Compound, Case, Functional, Remark, "Core-level Al 2p3/2 binding energy (from the vacuum level of the adsorbate-free surface, calibrated to one measured line) [eV]"
clean α-Al2O3(0001), "surface Al atom (bonded to 3 O, and to O of the adsorbate; 0.4 Å above the adsorbate-free surface's top heavy atom) beside reacted hexafluoroacetylacetone (enol) (split into C5HF6O2 (on Al) and H (on O)), coverage = 0.73/nm2", HSE06 ΔSCF on r2SCAN+rVV10 geometries, "its lab check passed, but had no case like this; its calibration, in a metal, may not carry over; other products may be lower", 79.39